DFT results

Compound & Case & Theory & Remark & Mean bond angle at the anions that join octahedra [degrees] & Largest deviation of a cell angle from 90° [degrees] \\
\hline
perovskite CaTiO3 with 2 Nb substituting for Ti and 1 Ca vacancy per 8 formula units & lowest arrangement found, stress-free, space group P1, pseudocubic axes a ≤ b ≤ c & DFT (PBEsol) & not checked against measurements; the perovskite cell's tilts and polarity may come from its cation order & 153.8 & 1.2 \\